amorphous InGaZnO4 generated with a cooling rate of 270 K/ps, O atom (of a hydroxyl; neighbours Ga at 1.89 Å (which has 5 O), In at 2.27 Å (6 O), Ga at 2.31 Å (5 O); H at 1.002 Å; 1.0 Å from the defect) at interstitial H (charge +1; as a hydroxyl; nearest metals Ga at 2.5 Å, Ga at 2.6 Å, Ga at 2.7 Å, In at 2.8 Å and Zn at 2.8 Å)
functional: LAK ΔSCF on r2SCAN geometries
remark: a learned potential made the glass; without the cell's charged background, about 0.2 eV higher per unit of positive charge
ΔBE(O 1s) relative to the O mean in the defect-free film: 1.38 eV